Simulation summary

Compound  Case  Method  Scissile Pt–C bond distance [angstrom]  Mayer bond order (MBO) of the Pt–C bond cleaved during the reaction  Scissile Al–H bond distance [angstrom]  Mayer bond order (MBO) of the Al–H bond cleaved during the reaction  Separation of the platinum and hydrogen atoms between which the reaction forms a bond [angstrom]  Pt–H Mayer BO (bond made in the reaction)
pre-reactive complex for gas-phase ligand exchange between Pt(CH$_{2}$CHCH$_{2}$)$_{2}$ and AlH$_{3}$ to form PtH(CH$_{2}$CHCH$_{2}$) and AlH$_{2}$(CH$_{2}$CHCH$_{2}$)  multiplicity: singlet  ωB97X-D3(BJ)  2.14  1.71  1.60  0.93  3.26  0.00